First-principles data

ZB GaAs, silicon-vacancy pair (Si(Ga)–V(Ga)), charge 0, spin 1, about C1 symmetry, nucleus: Ga with 4 As at 2.45 to 2.52 Å, 5.95 Å from the atom with the most spin / HSE06 hybrid DFT (remark: the ground state is unsure; the isotropic part lacks core polarization) / gallium-69 hyperfine parameter along the principal axis of weakest coupling: 29.6 MHz / middle principal value of A(⁶⁹Ga) by magnitude: 30.1 MHz / ⁶⁹Ga principal hyperfine coupling constant (largest in magnitude): 40.2 MHz